DFT results

Compound  Symmetry  Theory  Result
CaSbS2F  P4/nmm, #129  r²SCAN+rVV10  V_zz(Ca) 1.58 ×10²¹ V/m²; asymmetry parameter of the electric field gradient at Ca 0.00; Ca quadrupolar coupling constant C_Q (absolute value) 1.56 MHz; highest ν_NQR(Ca) 0.334 MHz; V_zz(Sb) -22.0 ×10²¹ V/m²; asymmetry parameter of the electric field gradient at Sb 0.00
ZrPtAl  P-62m  r²SCAN  reflectance (λ = 450 nm) 55 %; reflectance (λ = 550 nm) 52 %; reflectance (λ = 633 nm) 54 %; reflectance (λ = 650 nm) 54 %
Cs2GeP4O13  P-1, #2  r²SCAN shifted to the HSE06 gap  direct absorption edge (α = 1 μm⁻¹) 6.84 eV; calculated absorption onset energy minus bandgap 0.31 eV; direct absorption edge (α = 10 μm⁻¹) 7.55 eV; direct-transition absorption coefficient α(589 nm) 0.00 per μm; theoretical maximum power conversion efficiency of a 0.5 μm thick solar cell from direct absorption 0.0 %
zirconium nitride Zr4N  Cmce, #64  r²SCAN  g(E_F) 0.55 per eV per atom